{"compound": "shorted capacitor of tetragonal (P42/nmc) Hf0.5Zr0.5O2 (100) between O-ended IrO2(100) electrodes", "system": "8 cation planes thick, ordered alloy, clamped to the polar phase's lattice, pseudocubic indices, fourfold axis in the plane along the polar phase's long axis, rutile IrO2 strained to fit the film, abrupt single-domain model, at the narrower of its two interfaces", "method": "r2SCAN+rVV10", "remark": "not checked against measurements; an electrode reconstructed; the film reconstructed here", "N_contacts/A for O(film)–Ir(electrode) [per nm²]": 8.8, "shortest distance from a film oxygen atom to an electrode iridium atom [angstrom]": 1.96, "interatomic distance averaged over O(film)···Ir(electrode) contacts [angstrom]": 2.01, "N_contacts/A for Hf(film)–O(electrode) [per nm²]": 3.8, "shortest distance from a film hafnium atom to an electrode oxygen atom [angstrom]": 1.99, "interatomic distance averaged over Hf(film)···O(electrode) contacts [angstrom]": 2.10}